When GeSi7C8 (space group Pmm2, no. 25) (carriers: holes) is calculated with a thermal average over PBEsol's bands (fitted to HSE06's, with spin-orbit coupling) (remark: not converged), the HSE06 hole conductivity mass m*_cond is 0.692 m₀.
When BePtS2 (space group P42/mmc, no. 131) (carriers: both) is calculated with a thermal average over PBEsol's bands (fitted to HSE06's, with spin-orbit coupling) (remark: not converged), the HSE06 hole conductivity mass m*_cond is 0.863 m₀.
When Cu2AuNbTe4 (space group P-42m, no. 111) (carriers: holes) is calculated with a thermal average over PBEsol's bands (fitted to HSE06's, with spin-orbit coupling), the HSE06 hole conductivity mass m*_cond is 0.396 m₀.
When tungsten(IV) telluride (WTe2) (space group P63/mmc, no. 194) (carriers: holes) is calculated with a thermal average over PBEsol's bands (fitted to HSE06's, with spin-orbit coupling), the HSE06 hole conductivity mass m*_cond is 0.688 m₀.
We ran a thermal average over PBEsol's bands (fitted to HSE06's, with spin-orbit coupling) on zincblende boron monophosphide (space group F-43m, no. 216) and found that its HSE06 hole conductivity mass m*_cond is 0.440 m₀.
We ran a thermal average over PBEsol's bands (fitted to HSE06's) on TmMgAgAs2 (space group P3m1, no. 156) (carriers: holes) and found that its HSE06 hole conductivity mass m*_cond is 0.354 m₀.
When InTe (space group P63/mmc) (carriers: holes) is calculated with a thermal average over PBEsol's bands (fitted to HSE06's, with spin-orbit coupling), the HSE06 hole conductivity mass m*_cond is 0.318 m₀.
We ran a thermal average over PBEsol's bands (fitted to HSE06's, with spin-orbit coupling) on AgSe (space group Pa-3, no. 205) (carriers: holes) and found that its HSE06 hole conductivity mass m*_cond is 1.863 m₀.